Calculations on Zn substituting for Au (site 2 of 3) in Au5CuSn6 [P-3m1] (20% Zn) with DFT-r2SCAN yield a density of electronic states g(E) within roughly 0.4 eV on either side of the Fermi level of 0.344 states/eV per atom. Calculations on monoclinic Mo1 S2 Ta1 Te2 [Cm] with PBE+D3(BJ) (remark: doubtful) yield a density of electronic states g(E) within roughly 0.4 eV on either side of the Fermi level of 0.540 states/eV per atom. With DFT (LDA), we obtain for As substituting for Se in a sheet of NbSe2 (under -0.75% of biaxial strain in its plane, 12.5% As) a density of electronic states g(E) within roughly 0.4 eV on either side of the Fermi level of 0.787 states/eV per atom. Calculations on rhombohedral Pd1 Ru1 Si4 [R-3m] with DFT-PBE (remark: doubtful) yield a density of electronic states g(E) within roughly 0.4 eV on either side of the Fermi level of 0.362 states/eV per atom. Calculations on monoclinic Au1 Sn4 [C2/c] with DFT-PBE yield a density of electronic states g(E) within roughly 0.4 eV on either side of the Fermi level of 0.411 states/eV per atom. Calculations on a sheet of TiSnW2S4Se4 with optB86b-vdW yield a density of electronic states g(E) within roughly 0.4 eV on either side of the Fermi level of 0.407 states/eV per atom. Calculations on a 2D sheet of Mo1 S1 Te3 W1 with DFT-PBE (remark: doubtful) yield a density of electronic states g(E) within roughly 0.4 eV on either side of the Fermi level of 0.260 states/eV per atom. Calculations on a neutral N interstitial in Cu3Au-type MnNi₃ (32-atom cell) with DFT-PBE (remark: doubtful) yield a density of electronic states g(E) within roughly 0.4 eV on either side of the Fermi level of 0.892 states/eV per atom, a spin polarisation near the Fermi level of 9.59 % and a net spin magnetic moment per cell of 37.86 μB. With SCAN, we obtain for neutral Si on the Ni site in cubic Mn1 Ni2 Si1 [Fm-3m] (32-atom cell) a density of electronic states g(E) within roughly 0.4 eV on either side of the Fermi level of 0.523 states/eV per atom, a spin polarisation near the Fermi level of -27.84 %, a net spin magnetic moment per cell of 32.16 μB and a largest on-site spin moment of 3.637 μB. With DFT-PBE, we obtain for monoclinic Al4 C5 Hf1 Zr1 [Cm] a density of electronic states g(E) within roughly 0.4 eV on either side of the Fermi level of 0.156 states/eV per atom. With DFT-PBE, we obtain for the neutral Hf vacancy in hexagonal C1 Hf1 N1 Nb1 [P-6m2] (32-atom cell) a density of electronic states g(E) within roughly 0.4 eV on either side of the Fermi level of 0.254 states/eV per atom. With DFT-r2SCAN, we obtain for W incorporated on the Mo sublattice (site 1 of 2) in hexagonal Mo1 N1 [P6₃/mmc] (6.25% W) a density of electronic states g(E) within roughly 0.4 eV on either side of the Fermi level of 0.398 states/eV per atom. Calculations on the neutral As vacancy in rhombohedral As1 In2 N1 [R3m] (28-atom cell) with DFT-PBE yield a density of electronic states g(E) within roughly 0.4 eV on either side of the Fermi level of 0.143 states/eV per atom. Calculations on monoclinic As1 In4 P1 Sb2 [Cm] (under +3% of biaxial strain in the (001) plane (on the ordered crystal's own axes)) with DFT (LDA) yield a density of electronic states g(E) within roughly 0.4 eV on either side of the Fermi level of 0.085 states/eV per atom. Calculations on Ga incorporated on the Au sublattice (site 1 of 3) in monoclinic Au3 Cu1 Sn4 [P2/m] (16.7% Ga) with WC (remark: doubtful: the k-mesh, or the interpolation on it, may be too coarse) yield a density of electronic states g(E) within roughly 0.4 eV on either side of the Fermi level of 0.375 states/eV per atom. With DFT-r2SCAN, we obtain for rhombohedral Ba1 Mo6 S8 [R-3] a density of electronic states g(E) within roughly 0.4 eV on either side of the Fermi level of 0.461 states/eV per atom. Calculations on the neutral C vacancy (site 3 of 3) in triclinic C3 Si5 [P1] (32-atom cell) with DFT-r2SCAN yield a density of electronic states g(E) within roughly 0.4 eV on either side of the Fermi level of 0.116 states/eV per atom. With vdW-DF-cx, we obtain for a neutral Br interstitial in trigonal Br6 Ir1 Ru1 [P-31m] (24-atom cell) a density of electronic states g(E) within roughly 0.4 eV on either side of the Fermi level of 0.311 states/eV per atom. Calculations on orthorhombic Au3 Bi1 In2 Pd6 [Fmmm] with DFT-PBE yield a density of electronic states g(E) within roughly 0.4 eV on either side of the Fermi level of 0.379 states/eV per atom. Calculations on a 2D sheet of Ba1 Hf2 Se12 Sr1 with rVV10 (remark: doubtful) yield a density of electronic states g(E) within roughly 0.4 eV on either side of the Fermi level of 0.335 states/eV per atom. With DFT-PBE, we obtain for trigonal Ni1 Pd1 Si1 [P31m] a density of electronic states g(E) within roughly 0.4 eV on either side of the Fermi level of 0.233 states/eV per atom. Calculations on a neutral Al vacancy in B2 RuAl [Pm-3m] (32-atom cell) with DFT-PBEsol yield a density of electronic states g(E) within roughly 0.4 eV on either side of the Fermi level of 0.842 states/eV per atom. Calculations on Zn incorporated on the Ni sublattice in orthorhombic Ni1 Si1 [Pmmn] (under +0.75% of biaxial strain in the (001) plane, 25% Zn) with DFT (LDA) yield a density of electronic states g(E) within roughly 0.4 eV on either side of the Fermi level of 0.380 states/eV per atom. Calculations on monoclinic C5 Hf2 Nb1 Ta2 [Cm] with DFT-PBEsol yield a density of electronic states g(E) within roughly 0.4 eV on either side of the Fermi level of 0.277 states/eV per atom. With DFT-PBEsol, we obtain for the neutral Nb vacancy in rhombohedral C2 Nb1 V1 [R-3m] (28-atom cell) a density of electronic states g(E) within roughly 0.4 eV on either side of the Fermi level of 0.390 states/eV per atom. With rev-vdW-DF2, we obtain for Si5C4Ge [Cm] a density of electronic states g(E) within roughly 0.4 eV on either side of the Fermi level of 0.093 states/eV per atom. With DFT-r2SCAN, we obtain for Zn substituting for Si in B20 MnSi [P213] (25% Zn) a density of electronic states g(E) within roughly 0.4 eV on either side of the Fermi level of 0.452 states/eV per atom, a spin polarisation near the Fermi level of -46.55 %, a net spin magnetic moment per cell of 10.23 μB and a largest on-site spin moment of 2.799 μB. With DFT (LDA), we obtain for the neutral P vacancy in rhombohedral In2 N1 P1 [R3m] (28-atom cell) (remark: doubtful: the average over energy may be far from the value at the Fermi level itself, and can even change the other way) a density of electronic states g(E) within roughly 0.4 eV on either side of the Fermi level of 0.091 states/eV per atom. With DFT-r2SCAN, we obtain for tetragonal Fe6 Ge1 Pt1 [P4/mmm] a density of electronic states g(E) within roughly 0.4 eV on either side of the Fermi level of 0.710 states/eV per atom, a spin polarisation near the Fermi level of -54.81 % and a largest on-site spin moment of 2.959 μB. With DFT-r2SCAN, we obtain for C incorporated on the B sublattice in AlB2-type YB₂ (25% C) a density of electronic states g(E) within roughly 0.4 eV on either side of the Fermi level of 0.232 states/eV per atom. With WC, we obtain for tetragonal La1 S1 [I4/mmm] a density of electronic states g(E) within roughly 0.4 eV on either side of the Fermi level of 0.486 states/eV per atom. With DFT-PBEsol, we obtain for tetragonal As1 Fe4 Sb1 [P4mm] a density of electronic states g(E) within roughly 0.4 eV on either side of the Fermi level of 1.006 states/eV per atom, a spin polarisation near the Fermi level of -37.93 % and a largest on-site spin moment of 2.482 μB.